We ran r²SCAN+rVV10 shifted to the HSE06 gap on trigonal GaGeAsSe (space group P3m1) and found that its n(E ⊥ c) at 589 nm is 3.57 and its index of refraction for c-polarized light (589 nm) is 3.42.